Computed values

With MS-B86bl, we obtain for ZrTiAs₂Se₂ (Imm2) a theoretical band gap of 0.00 eV.
Calculations on Pt₃Pd₂Cu (P3̄m1) (at p = 3 GPa) with PBEsol yield a theoretical band gap of 0.00 eV.
With PBEsol+DMFT, we obtain for Pd (Fm-3m) (-0.75% biaxial strain in the (111) plane) a theoretical band gap of 0.00 eV. In experiments on unstrained Pd (Fm-3m), the band gap is 0 eV (a metal, no gap).
Calculations on AgH₄WNSe₄ (I4̄) (at the lattice parameters of AgH₄WNS₄) with rev-vdW-DF2 yield a theoretical band gap of 1.03 eV.
Calculations on Ag₈Ni (I4/mmm) (+1.5% biaxial strain parallel to (001)) with r2SCAN yield a theoretical band gap of 0.00 eV.
Calculations on C₁₀H₁₀O₄Te₂ (P1̄) (at p = 1 GPa) with HSE06+D3 yield a theoretical band gap of 3.29 eV.
With PBEsol, we obtain for Cd₃ZnHg₂O₆ (C2/m) (C2/m ordering, 67% unlike pairs) a theoretical band gap of 0.70 eV.
With r2SCAN+D3(BJ), we obtain for CdSbO2F (P21/m) (-1% uniaxial strain along [010]) a theoretical band gap of 2.48 eV.